When Ca<sub>2</sub>WO<sub>5</sub> in C2 is calculated with SevenNet-0 (machine-learned potential) (remark: doubtful: it relaxed to a cell whose proportions differ from the given one's by over 8%), the volume per atom is 15.5 Å³ per atom.

We ran HSE06 on the (010) surface of Ba<sub>2</sub>GeNAs in P2<sub>1</sub>/m (10.4 Å film) and found that its ionization potential is 3.07 eV.

We ran optB88-vdW on Ta<sub>5</sub>Nb<sub>4</sub> in Fmmm and found that its mean density of states in a window of roughly ±0.4 eV centred on E<sub>F</sub> is 1.379 states/eV per atom.

When ordered Cd<sub>4.5</sub>Zn<sub>6.5</sub>AlO<sub>12</sub> in P31m (middle pair) is calculated with HSE06, the computed ε(lowest unoccupied) − ε(highest occupied) is 0.000 eV.

We ran LDA on a chlorine dopant on an oxygen site (site 2 of 2) in rhenium dioxide trifluoride in P2<sub>1</sub>/c (1 in 16) and found that its net spin magnetic moment per cell is 1 Bohr magnetons and its maximum spin magnetic moment on a single atom is 0.647 Bohr magnetons.

When a silicon dopant on a boron site in Li<sub>2</sub>AlBS<sub>4</sub> in I-4 (1 in 8) is calculated with r2SCAN, the unit cell dimension a is 5.492 Å and the lattice constant c is 9.340 Å.

We ran r2SCAN on the neutral indium self-interstitial in ordered In<sub>0.375</sub>Ga<sub>0.125</sub>Al<sub>0.5</sub>N in Pm (32-atom cell) and found that its largest host-atom relaxation distance is 1.461 Å.

We ran SCAN+rVV10 on a neutral vacancy on the phosphorus sublattice (site 4 of 7) in Al<sub>6</sub>BP<sub>7</sub> in R3m (56-atom cell) and found that its computed ε(lowest unoccupied) − ε(highest occupied) is 0.000 eV.

We ran r2SCAN on the (001) surface of Co<sub>3</sub>Si in Cmcm (7.3 Å film) and found that its mean density of states in a window of roughly ±0.2 eV centred on E<sub>F</sub> is 0.546 states/eV per atom, its DOS spin polarization near E<sub>F</sub> is -39.49 % and its maximum spin magnetic moment on a single atom is 1.997 Bohr magnetons.

We ran PET-OMat-S (machine-learned potential) on Zr substituting for Nb in Li3LaNb4O12 in Im-3 (1 in 8) and found that its ΔE<sub>sub</sub> is -2.54 eV.

When Ru substituting for Pd in PdAl in P213 (1 in 16) is calculated with HSE06, the ΔE<sub>sub</sub> is 1.07 eV.

When an oxygen dopant on a nitrogen site (next to 5 Ti and 1 Zr) in ordered Hf<sub>0.25</sub>Zr<sub>0.75</sub>TiN in Pm (1 in 8) is calculated with PBEsol, the mean density of states in a window of roughly ±0.4 eV centred on E<sub>F</sub> is 0.525 states/eV per atom.

When Ta<sub>2</sub>CN in P-6m2 is calculated with HSEsol, the mean density of states in a window of roughly ±0.4 eV centred on E<sub>F</sub> is 0.403 states/eV per atom.

When a neutral Zr vacancy (14-fold site) in Zr3RuFe2 in P4/mmm (24-atom cell, from the pure elements) is calculated with r2SCAN (remark: doubtful), the E<sub>form</sub> is 3.75 eV.

We ran PET-MAD-S 1.6 (machine-learned potential) on a selenium dopant on a sulfur site in Sc<sub>2</sub>S in P6<sub>3</sub>mc (1 in 8) and found that its ΔE<sub>sub</sub> is 0.77 eV.

When La<sub>2</sub>ScAg in P4mm is calculated with HSE06, the mean density of states in a window of roughly ±0.2 eV centred on E<sub>F</sub> is 1.064 states/eV per atom and the mean Fermi speed is 3.522 10⁵ m/s.

We ran PBEsol on Ge substituting for As in Cs2Al2As2O9 in P-1 (1 in 4) and found that its net spin magnetic moment per cell is 1 Bohr magnetons and its maximum spin magnetic moment on a single atom is 0.515 Bohr magnetons.

When a neutral Se-on-Hg antisite in HgSe in Pnma (32-atom cell, Hg-rich) is calculated with r2SCAN+D3(BJ), the E<sub>form</sub> is 1.53 eV.

When the (110) surface of LaY<sub>3</sub>In<sub>2</sub> in Pmc2<sub>1</sub> (14.0 Å film) is calculated with HSE12, the mean density of states in a window of roughly ±0.2 eV centred on E<sub>F</sub> is 0.543 states/eV per atom.

We ran PBEsol on the (001) surface of Nb<sub>2</sub>B<sub>3</sub> in Cmcm (4.7 Å film) (remark: doubtful) and found that its mean density of states in a window of roughly ±0.2 eV centred on E<sub>F</sub> is 0.418 states/eV per atom.

When Ca<sub>2</sub>PtO<sub>4</sub> in Pbam is calculated with r2SCAN, the volume per atom is 12.5 Å³ per atom.

When a tin dopant on a silicon site in CrMnIrSi in F-43m (1 in 8) is calculated with r2SCAN+rVV10, the mean density of states in a window of roughly ±0.4 eV centred on E<sub>F</sub> is 0.383 states/eV per atom, the DOS spin polarization near E<sub>F</sub> is 45.01 %, the net spin magnetic moment per cell is 63.98 Bohr magnetons and the maximum spin magnetic moment on a single atom is 3.992 Bohr magnetons.

When the (101) surface of La<sub>2</sub>PdO<sub>2</sub> in I4/mmm (11.3 Å film) is calculated with r2SCAN, the mean nearest-neighbour distance is 2.389 Å, the vertical distance between the film's topmost and bottommost nuclei is 10.18 Å and the shortest interatomic distance is 2.220 Å.

When the (110) surface of ZrIrCuAl in F-43m (8.9 Å film) is calculated with PET-OMat-S (machine-learned potential), the surface energy γ is 1.45 J m⁻².